First-principles data

We ran r²SCAN+U+rVV10 on Rb<sub>2</sub>TlMoCl<sub>6</sub> [No. 11] and found that its n(Rb 4p) per atom summed over filled states is 6.0, its rubidium 4p band centre (filled states only, valence band top at zero) is -9.41 eV, its n(Tl 6s) per atom summed over filled states is 1.9, its thallium 6s band centre (filled states only, valence band top at zero) is -3.31 eV, its n(Tl 6p) per atom summed over filled states is 0.8 and its n(Mo 4d) per atom summed over filled states is 4.5.

We ran r2SCAN on Mg<sub>2</sub>Au<sub>6</sub>Sn [No. 12] and found that its n(Au 5d) per atom summed over filled states is 9.8, its band center ε_5d − E<sub>F</sub> of occupied Au states is -4.79 eV, its n(Sn 5s) per atom summed over filled states is 1.7, its band center ε_5s − E<sub>F</sub> of occupied Sn states is -7.67 eV, its n(Sn 5p) per atom summed over filled states is 3.3 and its band center ε_5p − E<sub>F</sub> of occupied Sn states is -3.97 eV.

When ordered LaMg<sub>1.5</sub>Zn<sub>0.5</sub> [No. 166] is calculated with r2SCAN, the n(La 5d) per atom summed over filled states is 2.8, the band center ε_5d − E<sub>F</sub> of occupied La states is -1.21 eV, the n(La 4f) per atom summed over filled states is 0.1, the band center ε_4f − E<sub>F</sub> of occupied La states is -0.70 eV, the n(Zn 3d) per atom summed over filled states is 10 and the band center ε_3d − E<sub>F</sub> of occupied Zn states is -7.00 eV.

When Mg<sub>14</sub>FeZn [No. 187] is calculated with r2SCAN, the n(Fe 3d) per atom summed over filled states is 6.8, the band center ε_3d − E<sub>F</sub> of occupied Fe states is -2.93 eV, the n(Zn 3d) per atom summed over filled states is 10 and the band center ε_3d − E<sub>F</sub> of occupied Zn states is -7.41 eV.

We ran r2SCAN on ZnAl<sub>7</sub> [No. 225] and found that its n(Zn 3d) per atom summed over filled states is 9.9, its band center ε_3d − E<sub>F</sub> of occupied Zn states is -7.99 eV, its n(Al 3p) per atom summed over filled states is 2.2 and its band center ε_3p − E<sub>F</sub> of occupied Al states is -4.61 eV.

We ran r2SCAN on Ba2Ca2Ni3C5 [C2/m] and found that its n(Ba 5p) per atom summed over filled states is 6.0, its band center ε_5p − E<sub>F</sub> of occupied Ba states is -14.26 eV, its n(Ni 3d) per atom summed over filled states is 8.8, its band center ε_3d − E<sub>F</sub> of occupied Ni states is -2.04 eV, its n(C 2p) per atom summed over filled states is 3.5 and its band center ε_2p − E<sub>F</sub> of occupied C states is -4.80 eV.

We ran r2SCAN on Y<sub>2</sub>Pd<sub>3</sub>PtGa<sub>4</sub> [No. 115] and found that its n(Y 4d) per atom summed over filled states is 1.9, its band center ε_4d − E<sub>F</sub> of occupied Y states is -2.49 eV, its n(Pd 4d) per atom summed over filled states is 9.2, its band center ε_4d − E<sub>F</sub> of occupied Pd states is -3.65 eV, its n(Pt 5d) per atom summed over filled states is 8.9 and its band center ε_5d − E<sub>F</sub> of occupied Pt states is -3.70 eV.

We ran r2SCAN on ScNbRuRh [No. 216] and found that its n(Sc 3d) per atom summed over filled states is 1.8, its band center ε_3d − E<sub>F</sub> of occupied Sc states is -3.06 eV, its n(Nb 4d) per atom summed over filled states is 4.1, its band center ε_4d − E<sub>F</sub> of occupied Nb states is -3.24 eV, its n(Ru 4d) per atom summed over filled states is 7.4 and its band center ε_4d − E<sub>F</sub> of occupied Ru states is -3.02 eV.